interstitial H2 molecule in 2:3:1 amorphous In-Ga-Zn oxide (ratio In:Ga:Zn) | HSE (remark: a learned potential made the glass; not checked against measurements) | standard deviation across sites adjoining voids of the lowest barrier height ΔE‡ for one-step conversion of H2 to M–H plus hydroxyl (net charge 0): 0.25 eV | standard deviation of the lowest single-hop H2 migration barrier over void-adjacent sites in charge state 0: 0.45 eV
N substituting for one Rh atom 2.2 Å beneath the stepped Rh(211) surface, off-site relaxation of N | BEEF-vdW on rescaled rev-vdW-DF2 geometries (remark: the same calculation in rev-vdW-DF2 missed its lab check on pure metals; metastable, as a structure with a displaced host atom lies lower) | substitution energy E_sub with NH3 gas minus 3/2 H2 as the N reservoir and solid Rh as the Rh reservoir: 1.96 eV | E_seg (vs. equivalent site 4.5 Å deep, negative when this site is preferred): -1.61 eV
otherwise H-covered Ge(001)-2×1, strained by −1.5% in its plane, reaction Cl* + H* → HCl(g) (recombinative desorption) with one atom from each of two neighbouring top atoms that aren't dimerised (GeH-Cl and GeH-H), 2.48 nm² cell | transition-state theory on r2SCAN+rVV10 (remark: this method missed its lab check on barriers; a lower path may exist) | log10 of the rate constant in s⁻¹ at 300 °C: -2.9 | log10 of the rate constant in s⁻¹ at 400 °C: -0.5 | log10 of the rate constant in s⁻¹ at 500 °C: 1.3
trimolybdenum silicide (space group Pm-3n) | PBEsol + non-self-consistent spin-orbit coupling on rescaled r2SCAN geometries | bulk electronic density of states at EF: 0.446 states/(eV atom)
amorphous InGaZnO4 of low density (5.53 g/cm³), O atom (bonded to 2 In and 1 Zn; to 2 In and 2 Zn without the defect; 2.97 Å from the defect) at interstitial H (charge +1; as a hydroxyl; nearest metals Zn at 2.6 Å, In at 2.7 Å, In at 2.8 Å, Ga at 3.2 Å and Ga at 3.2 Å) | HSE06 on r2SCAN geometries (remark: such values missed their lab check; a learned potential made the glass; includes a lasting rearrangement of the glass) | ¹⁷O C_Q: -5.05 MHz
ZrSi2-type LuGe2, (010)-oriented single crystal, current direction [001], completely diffuse boundary scattering at the surfaces | r2SCAN + a Boltzmann size-effect model (remark: not checked against measurements; its bulk resistivity comes from a calculation that missed its lab check) | 295 K resistivity of a square nanowire, 5 nm × 5 nm cross-section: 33.3 micro-ohm cm | 295 K resistivity of a square nanowire, 10 nm × 10 nm cross-section: 24.4 micro-ohm cm | 295 K resistivity of a square nanowire, 20 nm × 20 nm cross-section: 20.1 micro-ohm cm
niobium–tantalum neutral-atom pair in isolation, pair energy minus the sum of the isolated-atom energies, lowest state found | scalar-relativistic MP2 (remark: not checked against measurements; lacks spin-orbit coupling, which matters here; far from CCSD(T), as second order isn't enough) | V(r = 1.4 Å): 20.76 eV | V(r = 1.5 Å): 8.474 eV | V(r = 1.6 Å): 0.985 eV | V(r = 1.8 Å): -5.867 eV
H-covered Si0.75Ge0.25(001)-(2×1) under −1.0% epitaxial strain, commensurate with Si, reaction SiCl2(g) + H* → SiHCl2* (insertion in a surface bond) at a surface Si atom, 2.36 nm² slab cell | transition-state theory on r2SCAN+rVV10 (remark: not checked against measurements; one random arrangement of the alloy) | log10 of the rate in s⁻¹ per unoccupied site for gas-phase reactant at 1 Torr crossing the barrier at 400 °C: 1.3 | log10 of the rate in s⁻¹ per unoccupied site for gas-phase reactant at 1 Torr crossing the barrier at 600 °C: 1.4 | log10 of the rate in s⁻¹ per unoccupied site for gas-phase reactant at 1 Torr crossing the barrier at 800 °C: 1.5 | log10 of the rate in s⁻¹ per unoccupied site for gas-phase reactant at 1 Torr crossing the barrier at 1000 °C: 1.6 | log₁₀ of the first-order rate constant for reaction from the adsorbed state, in s⁻¹, at 400 °C: 8.1 | log₁₀ of the first-order rate constant for reaction from the adsorbed state, in s⁻¹, at 600 °C: 9.0
strontium–xenon neutral-atom pair in isolation, pair energy minus the sum of the isolated-atom energies, lowest state found | scalar-relativistic ωB97M-V (remark: not checked against measurements) | V(r = 3.75 Å): 0.111 eV | V(r = 4 Å): 0.048 eV | V(r = 4.4 Å): -0.003 eV
Lu3Ir (space group Pnma), r2SCAN structure, axes c < a < b | GGA-PBEsol | a-axis ρ₀λ figure of merit in the constant-mean-free-path approximation: 29.1 ×10⁻¹⁶ Ω m² | (ρ₀λ)_b, constant mean free path: 26.7 ×10⁻¹⁶ Ω m² | c-axis ρ₀λ figure of merit in the constant-mean-free-path approximation: 25.6 ×10⁻¹⁶ Ω m² | ρλ product (constant mean free path, from the direction-averaged conductivity): 27.1 ×10⁻¹⁶ Ω m²
Al(N(CH3)2)Cp adsorbed on Al-terminated γ-TiAl(110) | optB88-vdW//rev-vdW-DF2 (remark: the same calculation in rev-vdW-DF2 missed its lab check) | formation energy w.r.t. Al(s) + CH4(g) + NH3(g) + H2(g): 5.13 eV
carbon (space group Fd-3m), under [111] uniaxial compressive stress | r²SCAN | stored elastic energy at 12% strain in compression: 397.8 meV atom⁻¹ | stored elastic energy at 14% strain in compression: 560.9 meV atom⁻¹ | stored elastic energy at 16% strain in compression: 758.5 meV atom⁻¹ | stored elastic energy at 18% strain in compression: 993.1 meV atom⁻¹ | stored elastic energy at 20% strain in compression: 1267.4 meV atom⁻¹ | stored elastic energy at 22% strain in compression: 1583.8 meV atom⁻¹